Simulation summary

crystal & symmetry & system & experiment & method & calculated band gap [eV] \\
\hline
Cd2SeS & No. 115 & -1% [100] uniaxial strain & - & PBE0@PBE & 2.32 \\
WN2 (tungsten nitride) & No. 194 & - & - & PBE0@PBE & 2.57 \\
SiO2 & No. 180 & - & SiO2 (quartz, P3121): band gap = 9.0 eV (approximate) & SCAN & 6.12 \\
Gd-Ru compound GdRu2 & No. 227 & fixed GdFe2 cell & - & PBEsol & 0.00 \\